Task: estimate the r2SCAN+rVV10 result for phenol adsorbed on α-quartz SiO2(0001) with 9.7 geminal silanols per nm² (coverage 0.70 per nm², intact).
Answer: net Bader charge of the adsorbate 0.03 e and adsorption-induced vacuum level shift -0.13 eV

Q: What does HSE06 (relaxed in HSE06) give for the O-site N dopant in a-InGaZnO<sub>4</sub> (at an O site originally bonded to Ga at 1.84 Å, Ga at 1.88 Å, Zn at 2.03 Å) (remark: a learned potential made the glass; not checked against measurements, and a related check on crystals missed; one site in one model)?
A: The O vacancy filling energy relative to ½N<sub>2</sub> (q = 0 empty, q = -1 filled, E<sub>F</sub> at the CBM, negative if exothermic) is 0.25 eV and the O vacancy filling energy relative to ½N<sub>2</sub> (q = +2 empty, q = -1 filled, E<sub>F</sub> at the CBM, negative if exothermic) is 0.08 eV.

Q: What does HSE06 give for polar orthorhombic (space group No. 29) Hf<sub>0.5</sub>Zr<sub>0.5</sub>O<sub>2</sub> co-substituted with Y (6.25% of cation sites) and Sc (6.25% of cation sites) plus compensating O-site vacancies (3.12% of O sites) (stress-free, one quasi-random Hf14Zr14Y2Sc2O62 cell, single domain, axis 1 the long one and 3 along the polarization as counted from fluorite) (remark: not checked against measurements; the polar phase is strongly distorted)?
A: The piezoelectric tensor element e31 is 3.33 C/m², the piezoelectric tensor element e32 is -0.84 C/m², the piezoelectric tensor element e15 is 0.13 C/m² and the piezoelectric tensor element e24 is 0.83 C/m².

Q: What does optB88-vdW//r2SCAN+rVV10 give for the reaction Ru(C6H6)(chd) → C12H13Ru* + H* (by C-H scission; Ru(C6H6)(chd) = (benzene)(1,3-cyclohexadiene)ruthenium) on clean Co(0001) (0.84 nm² cell) (remark: r2SCAN+rVV10 missed its lab check on barriers; a higher saddle may lie on the way; crowded by its periodic images)?
A: The apparent activation energy relative to the separated reactants is -0.74 eV.

Task: estimate the r2SCAN result for a vacancy of Si in 4H-SiC (space group P63mc) (on the quasi-cubic site of Si, net spin 3 μB at charge -1 and 2 μB at charge -2, in a metastable form at charge -1) (remark: such energies were too low in their lab check).
Answer: photon energy of vertical emission on electron capture at charge -1, if radiative 0.33 eV, vertical absorption energy for exciting an electron from the defect at charge -2 to the conduction band 0.89 eV, vertical luminescence energy for valence-band hole capture, initial defect charge -2 1.72 eV and vertical photoionization energy for hole emission from charge state -1 2.28 eV

Q: What does HSE06 give for interstitial Au in Si2ON2 (space group Cmc21)?
A: The shortest Au–O bond length, q = +1 is 2.32 Å, the shortest Au–O bond length, q = 0 is 2.55 Å and the shortest Au–O bond length, q = -1 is 2.42 Å.

Task: estimate the r2SCAN+rVV10 result for a 4-atom Cu cluster on fluorinated α-Al2O3(0001), with 15.3 bridging F per nm² (lowest heaped or upright form).
Answer: shortest Cu-Cu distance in the cluster 2.23 Å, shortest adsorbate–F(surface) distance 2.19 Å, net Bader charge of the cluster 0.06 e, net Hirshfeld spin moment of the cluster 0.0 μB and E<sub>adh</sub> (vs. isolated cluster at its as-adsorbed geometry, positive if bound) 0.54 eV

Task: estimate the r2SCAN+SOC result for Pt5Bi8I3 (space group C2/m) (r2SCAN structure, axes b < c < a) (remark: without dispersion, so weakly bound layers or chains may lie too far apart).
Answer: resistivity scaling figure of merit ρλ (constant-λ approximation, from orientation-averaged σ) 57.6 ×10⁻¹⁶ Ω m²

Q: What does transition-state theory on rev-vdW-DF2//r2SCAN+rVV10 give for the reaction O-H* + MoCl5 → O-MoCl4* + HCl at a full inhibitor layer of 3-hexyne (bound by hexyne + H* → C6H11*; 2.7 per nm²) on amorphous MoO<sub>3</sub> with an OH density of 4.1 nm⁻², as a model of native Mo oxide (1.46 nm² cell, gas at 10 Pa) (remark: not checked against measurements; a higher saddle may lie on the way; from a constrained structure, not a true saddle; one patch of a glass that a learned potential made; the products lie above the transition state; with estimated vibrations)?
A: The Arrhenius activation energy referenced to the adsorbed state at 400 °C is 0.76 eV, the lg(k/s⁻¹) for the reaction starting from the adsorbed state, 400 °C is 8.5 and the log10 γ (γ = reaction probability per collision) at 400 °C is -5.7.

Task: estimate the transition-state theory on PBEsol result for a single Ru adatom on the Ru_0.75Bi_0.25 surface alloy on Ru(0001) (alloyed in the top layer only) (remark: not checked against measurements; the search for paths was incomplete; a lower route may have been missed; the clean slab's structure differs between functionals; the added element's arrangement is assumed; the prefactor is assumed, and may be tenfold off).
Answer: adatom-surface atom exchange rate per path at 25 °C 0.28 s⁻¹, adatom-surface atom exchange rate per path at 100 °C 120 s⁻¹, adatom-surface atom exchange rate per path at 250 °C 120000 s⁻¹ and adatom-surface atom exchange rate per path at 400 °C 5.4e+06 s⁻¹

Task: estimate the PBEsol + Boltzmann transport with a constant mean free path result for Heusler Ni<sub>2</sub>HfGa (r2SCAN structure) (remark: the same calculation in r2SCAN missed its lab check; the mean Hall coefficient's sign depends on the scattering that is assumed).
Answer: 295 K ordinary Hall coeff. (low field, − for electrons, + for holes) 0.002 ×10⁻¹⁰ m³/C

Task: estimate the LAK on r2SCAN geometries result for a Zn atom (neighbours O at 1.98, 2.00, 2.03 and 2.10 Å; nearest metal Ga at 3.19 Å; 2.49 Å from the defect) at interstitial H (charge 0; as H on metal; nearest metals Zn at 1.7 Å, In at 2.3 Å, Zn at 2.5 Å, Ga at 2.6 Å and Ga at 3.2 Å) in amorphous 1:3:6 indium-gallium-zinc oxide (remark: a learned potential made the glass; the structure isn't a minimum in HSE06; this form is never the stable one in HSE06).
Answer: spin-up minus spin-down s-electron count in the atomic PAW sphere -0.002 electrons, p-orbital spin population in the atom's PAW sphere -0.002 electrons and d-orbital spin population in the atom's PAW sphere 0.001 electrons